Computed values

With TASK on r2SCAN geometries, we obtain for InAs (F-43m) with Ti on 3.12% of the In sites (5.6×10²⁰ cm⁻³) (periodic array of neutral dopants, at the undoped r2SCAN+rVV10 lattice, site symmetry -42m, no spin-orbit coupling) (remark: not checked against measurements; another form is close in energy, and other methods may prefer it) a centroid of the majority-spin Ti d resonance in the conduction band, measured from the valence band maximum of 1.76 eV, a lower band edge of the majority-channel Ti d resonance in the conduction band with respect to the VBM of 1.24 eV, a top of the majority-spin Ti d level in the conduction band above the valence band edge of 2.52 eV, an occupancy of the majority-spin Ti d-like state in the CB of 0.0 % and a Ti contribution to the Ti d level in the conduction band, majority-spin channel of 61 %.